Within rev-vdW-DF2, orthorhombic Se5TaV (Pmn21) (remark: doubtful: the gap is so narrow that the bands may be inverted) is found to have an average electron effective mass of 0.91 m₀.

monoclinic Bi4S5Se (C2/m) was studied in MS1 (remark: doubtful), where its average electron effective mass equals 0.18 m₀.

Within DFT-PBEsol, rhombohedral MgSe2Sr (R-3m) is found to have an average electron effective mass of 0.40 m₀.

tetragonal Br4Cl2PdTl2 (I4/mmm) was studied in DFT-PBEsol (remark: doubtful: the gap is so narrow that the bands may be inverted), where its average electron effective mass equals 0.37 m₀.

rhombohedral La2O6PtZn (R-3) was studied in DFT-r2SCAN, where its average electron effective mass equals 1.20 m₀.

NaAgTeI6 (R3) was studied in rVV10, where its average electron effective mass equals 1.06 m₀.

tetragonal Ba3Lu2O6 (I4/mmm) was studied in DFT-r2SCAN, where its average electron effective mass equals 1.13 m₀.

monoclinic Bi2In3S6Sb (Cm) was studied in DFT (LDA) (remark: doubtful), where its average electron effective mass equals 0.23 m₀.